First-principles data

We ran PET-OMat-S (machine-learned potential) on Hf8Co3Cu in C222 (remark: without LO-TO splitting) and found that its highest phonon wavenumber at q = 0 (without LO–TO splitting) is 216 cm⁻¹.
We ran HSE06+D3(BJ) on Se in Cmme (at 6 GPa) and found that its calculated energy gap is 0.0 eV. Measurements on Se (grey selenium) at ambient pressure find a band gap of 1.8 eV (300 K).
We ran HSE06 on SrAu3Sn in P4/nmm and found that its mean atomic volume is 25 Å3/atom.
When Ca2PbCl6 in P-31c is calculated with rev-vdW-DF2, the hole effective mass mh* harmonically averaged over directions is 3.495 m₀ and the total energy with respect to the P-31m configuration with 67% unlike-atom pairs is -1.084 meV atom⁻¹.
When gamma-Ni2SiO4 is calculated with HSE06, the calculated energy gap is 4.6 eV.
We ran r2SCAN-L on SrAsH in R3m (under biaxial strain of -1.5% in the (0001) plane) and found that its strong-absorption onset (α = 10 μm⁻¹) is 2.042 eV, its reflectivity R(λ = 589 nm) is 29.21 %, its n(589 nm) is 3.253, its extinction coefficient at 589 nm is 0.540, its n(193 nm) is 1.743 and its extinction coefficient at 193 nm is 1.853.
When RbAgC2 in P4_2/mmc is calculated with PBEsol+D3, the calculated smallest direct gap is 2.396 eV.
When HfVO4 in I-4m2 is calculated with r2SCAN+rVV10, the magnetization M is 0.2 μB/atom.
We ran PBEsol on Ti2V3Cu in R-3m and found that its mean atomic volume is 14 Å3/atom.
We ran r2SCAN on Zr2SiC in P63/mmc and found that its mean atomic volume is 16 Å3/atom.
We ran PET-MAD-S 1.6 (machine-learned potential) on Rh8Cu in I4/mmm (under 16 GPa) and found that its mean atomic volume is 13 Å3/atom.
We ran MACE-MPA-0 (machine-learned potential) on WMo7 in Fm-3m (remark: doubtful: the cell is unstable against strain in DFT) and found that its elastic stiffness coefficient c11 is 82.47 GPa, its elastic stiffness coefficient c12 is 270.1 GPa and its elastic stiffness coefficient c44 is -60.88 GPa.